Computed values

Crystal & Symmetry & System & Functional & Remark & Result \\
\hline
Al2Ru3TaTi4 & P4mm & (1 1 0) facet, thickness t = 4.3 Å & GGA-PBEsol & - & work function 4.33 eV \\
pyrite-type tin(IV) oxide & Pa-3 & Be_Sn defect, 1/16 substitution & r²SCAN & - & substitution energy E_sub 3.78 eV \\
silver orthotellurate (Ag6TeO6) & R-3 & (11-20) facet, thickness t = 5.1 Å & r²SCAN & doubtful: it includes the strain energy of another functional's geometry & surface energy γ 0.57 J/m² \\
niobium trisulphide-I & - & Si_S defect (site 4 of 6), 1/24 substitution & PET-OMat-S (machine-learned potential) & doubtful: it includes the strain energy of another functional's geometry & substitution energy E_sub 2.35 eV \\
ordered LaNiGe0.5Si0.5 & P-6m2 & (11-20) facet, thickness t = 6.1 Å & r²SCAN & - & avg. NN distance rNN 2.540 Å; film thickness measured between the outermost atomic centers 4.250 Å; shortest interatomic distance d_min 2.226 Å \\
MgLiCl2Br & P21/m & - & HSE06 & - & enthalpy of formation -1.88 eV/atom \\
MgV4AlC2 & P-6m2 & neutral C vacancy, 32-atom cell & HSE06 & - & density of states within about 0.4 eV of the Fermi energy 0.505 states/eV per atom \\
ZrSc2N3 & P-3m1 & (10-10) facet, thickness t = 11.0 Å & MS1 & - & work function 3.92 eV \\
SnCaBa & - & thin film exposing the (001) face, approximately 10 Å thick, with Mg on the outermost Ba sites & GGA-PBEsol & - & ionization potential (IP) 3.18 eV \\
ordered Zn0.25Cd0.25Hg0.5S0.75Se0.25 & Pm & - & Hartree-Fock & doubtful: it includes the strain energy of another functional's geometry & formation energy referenced to the Pm phases of Cd2Hg2S3Se and Zn2Hg2S3Se 2.558 meV per atom \\
Al3MoSc4 & I4/mmm & - & HSE06 & doubtful: the average over energy may be far from the value at the Fermi level itself, and can even change the other way & density of states within about 0.4 eV of the Fermi energy 0.391 states/eV per atom \\
Sc4AsP2Se & P4/mmm & - & r²SCAN & - & bulk modulus K 98 GPa \\